First-principles data

At the DFT (r2SCAN) level, OsBiO4 (Cmcm, orthorhombic) shows a volume per atom of 13.2 Å3/atom.